DFT results

| compound | system | functional | remark | result |
|---|---|---|---|---|
| AlH(N(CH3)2)2 adsorbed on Al-terminated D023-ZrAl3(110) | - | rev-vdW-DF2 | - | change in zero-point energy upon adsorption 0.06 eV; total net Bader charge summed over the adsorbate atoms -1.24 e; change in work function due to adsorption of one adsorbate per 1.47 nm² -0.73 eV; highest unscaled harmonic adsorbate frequency ω_max 3015 cm-1 |
| cyclo[CH2CH2CH2CH2CH2] adsorbed on Co/Si-terminated CoSi2(110) | - | rev-vdW-DF2 | - | change in zero-point energy upon adsorption -0.03 eV; total net Bader charge summed over the adsorbate atoms -0.02 e; change in work function due to adsorption of one adsorbate per 1.21 nm² -0.39 eV; highest unscaled harmonic adsorbate frequency ω_max 2998 cm-1 |
| adsorbed CH3C(CH2)NH2 on Al-terminated NiAl(100) | - | rev-vdW-DF2 | - | change in zero-point energy upon adsorption 0.03 eV; total net Bader charge summed over the adsorbate atoms -1.49 e; change in work function due to adsorption of one adsorbate per 1.0 nm² -0.52 eV; highest unscaled harmonic adsorbate frequency ω_max 3320 cm-1 |
| CH3CH(CH3)OH/Ti5Si3(0001) with mixed Si/Ti termination | - | rev-vdW-DF2 | the program warned about an electronic state | change in zero-point energy upon adsorption 0.03 eV; total net Bader charge summed over the adsorbate atoms -0.01 e; change in work function due to adsorption of one adsorbate per 1.44 nm² -0.77 eV; highest unscaled harmonic adsorbate frequency ω_max 3608 cm-1 |
| Al(hfac)Cl2 adsorbed on Al/Cu-terminated η2-CuAl(001) (axes b < c < a) | hfac: hexafluoroacetylacetonate | rev-vdW-DF2 | - | change in zero-point energy upon adsorption -0.05 eV; total net Bader charge summed over the adsorbate atoms -2.14 e; change in work function due to adsorption of one adsorbate per 1.48 nm² 0.97 eV; highest unscaled harmonic adsorbate frequency ω_max 3106 cm-1 |
| SiBr2I2 adsorbed on Si-terminated Mo5Si3(110) | - | rev-vdW-DF2 | - | change in zero-point energy upon adsorption 0 eV; total net Bader charge summed over the adsorbate atoms -0.58 e; change in work function due to adsorption of one adsorbate per 1.01 nm² -0.09 eV; highest unscaled harmonic adsorbate frequency ω_max 363 cm-1 |
| C2H2 adsorbed on Al/Cu-terminated θ-CuAl2 (101) slab | - | rev-vdW-DF2 | - | change in zero-point energy upon adsorption 0.09 eV; total net Bader charge summed over the adsorbate atoms -1.45 e; change in work function due to adsorption of one adsorbate per 1.41 nm² -0.10 eV; highest unscaled harmonic adsorbate frequency ω_max 2972 cm-1 |
| Ir(C2H4)2(acac) adsorbed on Ir(100) | acac: acetylacetonate | rev-vdW-DF2 | - | change in zero-point energy upon adsorption -0.1 eV; total net Bader charge summed over the adsorbate atoms -0.28 e; change in work function due to adsorption of one adsorbate per 1.86 nm² -1.06 eV; highest unscaled harmonic adsorbate frequency ω_max 3122 cm-1 |